DFT results

Task: estimate the r2SCAN result for the (001) facet of sodium iridium germanide (NaIrGe) (No. 129).
Answer: surface energy per unit area 0.3 J m-2

Task: estimate the r2SCAN result for lanthanum nickel silicide (La3Ni2Si3) (No. 63).
Answer: ΔH_f -0.7 eV atom⁻¹

Q: What does r2SCAN give for YCu3Ni4O12 (Im-3)?
A: The magnetization M is 0.2 μB/atom.

Task: estimate the r2SCAN result for beryllium nickel selenide (Be35NiSe36) (No. 1).
Answer: rigidity modulus 37 GPa and Young modulus 92 GPa

Task: estimate the r2SCAN result for the (310) facet of zirconium germanide (Zr3Ge) (No. 86).
Answer: surface energy per unit area 1.9 J m-2

Task: estimate the r2SCAN result for intermetallic LaRhPt2 (No. 166).
Answer: magnetization M 0.0 μB/atom

Task: estimate the r2SCAN result for the neutral S vacancy in skutterudite Ir2S3Sn3 (S-rich chemical potentials).
Answer: E_f 3.5 eV

Task: estimate the r2SCAN result for ThMgIn2 (P4/mmm).
Answer: ΔH_f -0.4 eV atom⁻¹

Q: What does r2SCAN+rVV10 give for the (20-21) facet of tantalum chromium silicide (Ta2Cr3Si) (No. 194) (spin-restricted)?
A: The surface energy per unit area is 3.7 J m-2.

Q: What does r2SCAN give for the (100) surface of Tl2PbZrSe4 (C2/c) (remark: may be polar)?
A: The surface energy per unit area is 0.6 J m-2.

Q: What does r2SCAN give for intermetallic TaRu2 (No. 62)?
A: The ΔH_f is -0.3 eV atom⁻¹.

Task: estimate the r2SCAN result for intermetallic LaY (No. 160).
Answer: volume 36 Å3/atom